Simulation summary

r²SCAN+rVV10 run on monolayer MoS2, with one top S in 16 missing, etch step PF3(g) → F (on 2 Mo) + PF2 (near the surface, with no covalent bond to it) (PF3 breaking its P-F bond), 1.40 nm² cell finished: F-P distance at the transition state (a bond that the reaction breaks) = 2.16 Å, lower bound on the transition state's imaginary frequency = 364 cm-1